Calculated properties

| formula | case | theory | remark | log10(k$_{1}$/s⁻¹), forward step, T = 200 °C | log10(k$_{1}$/s⁻¹), forward step, T = 300 °C | log10(k$_{1}$/s⁻¹), forward step, T = 400 °C | base-10 logarithm of the reaction probability per incident gas molecule at 300 °C, if not blocked by the layer |
|---|---|---|---|---|---|---|---|
| breakup of surface-bound Rh(CH$_{2}$CHCH$_{2}$)(CO)$_{2}$ into adsorbed Rh(CH$_{2}$CHCH$_{2}$)(CO) and CO fragments on the (111) face of rhodium already carrying 6.0 NH per square nanometer | 1.01 nm² surface supercell | harmonic transition-state theory on rev-vdW-DF2 | this method missed its lab check on clean surfaces' barriers; the layer rearranges into a higher form than its reference, and a lower one may exist; may be too fast, as any rise to the separated fragments isn't counted | 11.6 | 11.8 | 12.0 | 0.0 |